Computed values

r2SCAN predicts that an O vacancy near the interface of SiO2 on the polar faces of 4H-SiC (model 3) (2.7 Å into the amorphous SiO2 from interface 1, the Si face, (0001), of 4H-SiC against SiO2, at a site bonded to 2 Si) (remark: one site in one model; shallow levels aren't counted) has a thermodynamically stable charge state with EF at the 4H-SiC valence band maximum of 2 e and a most stable charge state when EF lies at the CBM of 4H-SiC of 0.00 e.